DFT results

At the DFT-r2SCAN level, Ba2LaRuO6 (C2/m, No. 12) shows a minimum Ru–neighbor distance d_min of 1.963 angstrom.